PET-OMat-S (machine-learned potential) gives Zr4Co5Ag3Sn4 (space group P-43m) an E_f of -0.19 eV/atom.